{"compound": "Cs2Se", "space_group": "P63/mmc", "system": "on the lattice of Cs2S", "method": "DFT-PBE", "calculated E_g^dir [eV]": 2.255}
{"compound": "ordered Cd0.5Zn0.5Se", "space_group": "R3m", "method": "PBE+D4", "V/N [Å^3/atom]": 25.8}
{"compound": "Ta2Si3C3Sn2", "space_group": "R3m", "method": "rev-vdW-DF2", "V/N [Å^3/atom]": 15.6}
{"compound": "BiTaBr8", "space_group": "P2/m", "method": "optB88-vdW", "remark": "doubtful", "electron effective mass m* [m_0]": 0.58}
{"compound": "ordered In0.75Sc0.25N", "space_group": "P3m1", "system": "using the In3AlN4 cell parameters", "method": "DFT-PBEsol", "average nearest-neighbor distance [Å]": 2.087, "⟨d⟩ from the Sc site to its 4 NNs [Å]": 2.058}
{"compound": "AuTe2I", "space_group": "Pmma", "system": "(010)-plane biaxial strain: -1.5%", "method": "DFT-r2SCAN", "E_strain [meV per atom]": 2.864, "mean biaxial stress (tension positive) [GPa]": -0.932}
{"compound": "Sb2S3", "system": "sheet", "method": "HSE06@PBE", "CBM depth below vacuum [eV]": 4.86}
{"compound": "ordered Hf0.25Zr0.75O2", "space_group": "Cmmm", "system": "pressurized to 2 GPa", "method": "PET-MAD-S 1.6 (machine-learned potential)", "V/N [Å^3/atom]": 10.8}